Simulation summary

reaction H2* → 2 H* on Ru(0001) precovered with 1.3 cymene per nm², 1.59 nm² cell, cymene: p-cymene by RPBE//rev-vdW-DF2 (remark: an adsorbed state may be short-lived; the top lies below the separated reactants or products) → forward activation barrier from the adsorbed reactant -0.05 eV
the reaction AlHF2* → AlF2* + H* on Mo(110) by optB88-vdW//rev-vdW-DF2 (remark: the same calculation in rev-vdW-DF2 missed its lab check; a bond is so stretched that an adsorbate may be little more than its pieces) → forward activation barrier from the adsorbed reactant 0.03 eV